First-principles data

Crystal; Space group; Case; Functional; Remark; Result
tetragonal MnFe2Sn; P4/mmm, no. 123; in the unit cell of MnFe2Al; PBEsol; -; "mean distance to the nearest neighbour 2.428 Å; mean distance from the Sn site to its 8 nearest neighbours 2.432 Å"
rhombohedral TeO3 (tellurium trioxide); R-3c, no. 167; -4.5% biaxial strain parallel to (0001), zero out-of-plane strain; PBEsol; -; "mean distance to the nearest neighbour 1.915 Å; shortest distance from Te to its first shell of neighbours 1.915 Å; longest distance from Te to its first shell of neighbours 1.915 Å"
ZrTiO4; Pc; +5.4% shear strain between [001] and [010]; PBEsol; -; "mean distance to the nearest neighbour 1.909 Å; shortest distance from Ti to its first shell of neighbours 1.828 Å; longest distance from Ti to its first shell of neighbours 2.124 Å"
ScGaAs2O8; P-4; on the lattice of ScGaP2O8; PBEsol; doubtful; "mean distance to the nearest neighbour 1.742 Å; mean distance from the As site to its 4 nearest neighbours 1.712 Å"
monoclinic ZnSnO3 (zinc metastannate); P2/c, no. 13; -3% biaxial strain parallel to (001), zero out-of-plane strain; PBE; -; "mean distance to the nearest neighbour 2.004 Å; shortest distance from Zn to its first shell of neighbours 1.968 Å; longest distance from Zn to its first shell of neighbours 2.361 Å"
tetragonal ZnCdO2; P4/mmm, no. 123; +3.6% biaxial strain parallel to (100), zero out-of-plane strain; r²SCAN; -; "mean distance to the nearest neighbour 2.305 Å; shortest distance from Cd to its first shell of neighbours 2.305 Å; longest distance from Cd to its first shell of neighbours 2.339 Å"
orthorhombic Pb2GeSi5; Cmm2, no. 35; +1.6% uniaxial deformation along [001], cell otherwise fixed; PBE; -; "mean distance to the nearest neighbour 2.500 Å; shortest distance from Ge to its first shell of neighbours 2.481 Å; longest distance from Ge to its first shell of neighbours 2.712 Å"
monoclinic TiPdNi2Si4; Pm, no. 6; sheared by +5.4% between the [001] and [010] axes; PBEsol; -; "mean distance to the nearest neighbour 2.374 Å; shortest distance from Ni to its first shell of neighbours 2.326 Å; longest distance from Ni to its first shell of neighbours 3.001 Å"